First-principles data

Task: estimate the PBEsol on r²SCAN geometries result for the recoil ejection of H2O from the surface of surface of amorphous InGaZnO4, initially bare, with 7.7 HF per nm² added (center-of-mass impulse on H2O along the outward normal, with its O atom 0.65 Å below the highest atom and 1 O-Zn bond to the substrate, cell area 1.16 nm², T = 0 K) (remark: not checked against measurements; a learned potential made the glass).
Answer: energy to remove a neutral H2O fragment to infinity without any relaxation 1.63 eV

Task: estimate the r²SCAN+rVV10 on r²SCAN geometries result for the recoil ejection of O from the surface of initially clean Ru(0001) surface with O at a coverage of 7.9 × 10¹⁴ cm⁻² (primary knock-on atom O in the topmost position, 3 O–Ru bonds to the slab, directed along the normal toward vacuum, 0.76 nm² cell, 0 K) (remark: the same calculation in r2SCAN missed its lab check on differences between elements' cohesive energies).
Answer: neutral O removal energy at frozen geometry 5.62 eV

Q: What does HSE06 on r²SCAN geometries give for the recoil ejection of S2MoF3 from the surface of MoS2 monolayer after addition of F at an areal density of 2.9 per square nanometre (COM kick to S2MoF3 along the outward normal, 2 S-Mo bonds to slab, group's S at depth 3.93 Å from topmost atom, A_cell = 1.40 nm², T = 0 K) (remark: not checked against measurements)?
A: The energy to remove a neutral S2MoF3 fragment to infinity without any relaxation is 2.74 eV.

Task: estimate the r²SCAN+rVV10 on r²SCAN geometries result for the recoil ejection of H from the surface of initially clean Cu(111) surface with H at a coverage of 9.1 × 10¹⁴ cm⁻² (primary knock-on atom H in the topmost position, 3 H–Cu bonds to the slab, directed along the normal toward vacuum, 0.66 nm² cell, 0 K) (remark: the same calculation in r2SCAN missed its lab check on differences between elements' cohesive energies).
Answer: neutral H removal energy at frozen geometry 2.68 eV

Q: What does PBEsol on r²SCAN geometries give for the recoil ejection of P from the surface of pristine (110) facet of InP (outward normal impulse on the phosphorus atom, bound to the surface via 3 indium neighbors and recessed 0.01 Å from the highest atom, 1.47 nm² simulation cell at 0 K) (remark: not checked against measurements)?
A: The neutral P removal energy at frozen geometry is 5.66 eV.

Task: estimate the r²SCAN+rVV10 on r²SCAN geometries result for the recoil ejection of HfF from the surface of reconstructed clean monoclinic HfO2(001) in which each replaced O then gave way to 2 F, at 11.4 per nm² (collective outward-normal kick to HfF including bridging ligands, 3 Hf-O, 3 Hf-F and 1 F-Hf surface bonds, Hf 1.41 Å below the highest atom, 1.06 nm² cell, 0 K) (remark: not checked against measurements).
Answer: energy to remove a neutral HfF fragment to infinity without any relaxation 23.28 eV

Q: What does RPBE on r²SCAN geometries give for the recoil ejection of SiCl from the surface of Si(100)-(2×1) with Cl-saturated dimers (1 Cl on each dimer Si) (kick 25° from the outward normal at a random open azimuth to the whole SiCl group, which has 3 Si-Si bonds to the surface and whose Si lies 1.94 Å below the highest atom, 1.18 nm² cell at 0 K) (remark: the same calculation in r2SCAN missed its lab check on differences between elements' cohesive energies)?
A: The energy to remove a neutral SiCl fragment to infinity without any relaxation is 5.38 eV.

Task: estimate the r²SCAN+rVV10 on r²SCAN geometries result for the recoil ejection of O from the surface of fluorinated In2O3(111) (bixbyite) with 3.4 μ-F per nm² (outward normal impulse on the oxygen atom, bound to the surface via 4 indium neighbors and recessed 1.83 Å from the highest atom, 1.78 nm² simulation cell at 0 K) (remark: not checked against measurements).
Answer: neutral O removal energy at frozen geometry 6.64 eV

Task: estimate the r2SCAN meta-GGA result for the recoil ejection of O from the surface of bare Cu2O(111) (kick along the outward normal to the O atom, which has 3 O-Cu bonds to the surface and lies 0.01 Å below the highest atom, 1.24 nm² cell at 0 K) (remark: not checked against measurements).
Answer: neutral O removal energy at frozen geometry 6.65 eV

Task: estimate the HSE06 on r²SCAN geometries result for the recoil ejection of O from the surface of rearranged form of fluorinated β-Ga2O3(010), with terminal F and bridging F (outward normal impulse on the oxygen atom, bound to the surface via 3 gallium neighbors and recessed 1.75 Å from the highest atom, 1.37 nm² simulation cell at 0 K) (remark: not checked against measurements).
Answer: neutral O removal energy at frozen geometry 7.76 eV

Q: What does PBEsol on r²SCAN geometries give for the recoil ejection of IrO from the surface of Ir(111), with a quarter layer of O in fcc hollows (2×2) (kick along the outward normal to the group IrO as a whole with ligands that it shared with its neighbours, which has 9 Ir-Ir and 2 O-Ir bonds to the surface and whose Ir lies 1.22 Å below the highest atom, 1.02 nm² cell at 0 K) (remark: the same calculation in r2SCAN missed its lab check on differences between elements' cohesive energies)?
A: The energy to remove a neutral IrO fragment to infinity without any relaxation is 11.20 eV.

Q: What does RPBE on r²SCAN geometries give for the recoil ejection of Cl from the surface of chlorinated α-Al2O3(0001), with 5.1 terminal Cl and 5.1 bridging OH per nm² (kick along the outward normal to the Cl atom, which has 1 Cl-Al bond to the surface and is outermost, 1.37 nm² cell at 0 K) (remark: not checked against measurements)?
A: The neutral Cl removal energy at frozen geometry is 5.07 eV.

Task: estimate the r²SCAN+rVV10 on r²SCAN geometries result for the recoil ejection of Ni from the surface of bare Ni(111) (kick along the outward normal to the Ni atom, which has 9 Ni-Ni bonds to the surface and is outermost, 0.62 nm² cell at 0 K) (remark: the same calculation in r2SCAN missed its lab check on differences between elements' cohesive energies).
Answer: neutral Ni removal energy at frozen geometry 6.18 eV

Q: What does r²SCAN+rVV10 on r²SCAN geometries give for the recoil ejection of Si from the surface of HF-modified (3.4 nm⁻²) reconstructed a-Si3N4 surface with NH2 and NH (kick along the outward normal to the Si atom and not to its ligands, which has 3 Si-N and 1 Si-F bonds to the surface or its ligands and lies 2.02 Å below the highest atom, 1.16 nm² cell at 0 K) (remark: not checked against measurements; a learned potential made the glass)?
A: The neutral Si removal energy at frozen geometry is 18.91 eV.

Q: What does r2SCAN meta-GGA give for the recoil ejection of Ga from the surface of bare GaN(10-10) (kick along the outward normal to the Ga atom, which has 4 Ga-N bonds to the surface and lies 0.82 Å below the highest atom, 0.99 nm² cell at 0 K) (remark: not checked against measurements)?
A: The neutral Ga removal energy at frozen geometry is 10.62 eV.

Q: What does HSE06 on r²SCAN geometries give for the recoil ejection of Cl from the surface of rearranged form of amorphous SiO2 with OH, then modified (OH replaced by Cl: 0.7 per nm²) (kick along the outward normal to the Cl atom, which has 1 Cl-Si bond to the surface and lies 0.81 Å below the highest atom, 1.45 nm² cell at 0 K) (remark: not checked against measurements; a learned potential made the glass)?
A: The neutral Cl removal energy at frozen geometry is 5.02 eV.

Q: What does RPBE on r²SCAN geometries give for the recoil ejection of ZrCl from the surface of originally bare monoclinic ZrO2(-111) on which O has been replaced by 2 Cl at 3.0 per nm² (collective outward-normal kick to ZrCl including bridging ligands, 4 Zr-O, 1 Zr-Cl and 1 Cl-Zr surface bonds, Zr 2.35 Å below the highest atom, 1.33 nm² cell, 0 K) (remark: not checked against measurements)?
A: The energy to remove a neutral ZrCl fragment to infinity without any relaxation is 16.66 eV.

Task: estimate the PBEsol on r²SCAN geometries result for the recoil ejection of W from the surface of initially clean W(110) surface with H at a coverage of 1.2 × 10¹⁴ cm⁻² (W pushed directly away from the surface along its normal, 10 W-W and 1 W-H bonds holding it, 1.10 Å beneath the uppermost atom, 0.85 nm² cell at 0 K) (remark: the same calculation in r2SCAN missed its lab check on differences between elements' cohesive energies; the free atom's calculated spin isn't the real one's).
Answer: neutral W removal energy at frozen geometry 11.32 eV

Q: What does r2SCAN meta-GGA give for the recoil ejection of N from the surface of initially clean Mo(100) surface with N at a coverage of 10.1 × 10¹⁴ cm⁻² (primary knock-on atom N in the topmost position, 5 N–Mo bonds to the slab, directed along the normal toward vacuum, 0.79 nm² cell, 0 K) (remark: this method missed its lab check on differences between elements' cohesive energies)?
A: The neutral N removal energy at frozen geometry is 7.36 eV.

Task: estimate the HSE06 on r²SCAN geometries result for the recoil ejection of N from the surface of free monolayer of h-BN (kick 50° from the outward normal at a random open azimuth to the N atom, which has 3 N-B bonds to the surface and is outermost, 4.06 nm² cell at 0 K) (remark: not checked against measurements).
Answer: neutral N removal energy at frozen geometry 13.44 eV

Q: What does r²SCAN+rVV10 on r²SCAN geometries give for the recoil ejection of GeCl from the surface of Si0.5Ge0.5(100)-(2×1), with one Cl on each dimer atom (kick along the outward normal to the group GeCl as a whole, which has 3 Ge-Si bonds to the surface and whose Ge lies 2.09 Å below the highest atom, 1.22 nm² cell at 0 K) (remark: not checked against measurements)?
A: The energy to remove a neutral GeCl fragment to infinity without any relaxation is 5.71 eV.

Task: estimate the r2SCAN meta-GGA result for the recoil ejection of OH from the surface of hydroxylated MgO(111), with 13.1 bridging OH per nm² (COM kick to OH along the outward normal, 3 O-Mg bonds to slab, group's O at depth 0.96 Å from topmost atom, A_cell = 0.91 nm², T = 0 K) (remark: not checked against measurements).
Answer: energy to remove a neutral OH fragment to infinity without any relaxation 6.00 eV

Task: estimate the RPBE on r²SCAN geometries result for the recoil ejection of H from the surface of NH2/NH3 (3:1) on AlN(0001), one ligand per top Al atom (H recoil perpendicular to and away from the surface, outermost site, 1 H–N surface bond, cell area 1.00 nm², 0 K) (remark: not checked against measurements).
Answer: neutral H removal energy at frozen geometry 4.81 eV

Task: estimate the PBEsol on r²SCAN geometries result for the recoil ejection of Cl from the surface of Ge(100)-(2×1) with Cl-saturated dimers (1 Cl on each dimer Ge) (kick 25° from the outward normal at a random open azimuth to the outermost Cl, which has 1 Cl-Ge bond to the surface, 1.28 nm² cell at 0 K) (remark: the same calculation in r2SCAN missed its lab check on differences between elements' cohesive energies).
Answer: neutral Cl removal energy at frozen geometry 3.77 eV